Computed values

Within r2SCAN+rVV10//rev-vdW-DF2, an adlayer of NO on the Si termination of C54-structured TiSi2(111) (surface cell area 1.36 nm²) (remark: not checked against measurements; the surface itself rearranges; the program warned about an electronic state) is found to have an average adsorption energy per adsorbate at a coverage of 13.2 nm⁻² (negative if bound) of -1.95 eV. Within r2SCAN+rVV10, oxygen-deficient Al-doped rutile TiO2 (2 Ti-site Al and 1 O vacancy in 16 f.u.) (lowest arrangement found, (100) film at 0% biaxial strain, space group Fmm2, the ideal rutile cell's axes) (remark: not checked against measurements; functionals give different space groups; the cell is polar, so this may be a frozen ferroelectric's response; undoped rutile TiO2 comes out much too soft; includes local shifts around the defects) is found to have an ionic polarization P_ion (nominal charges) of 7.6 μC cm⁻².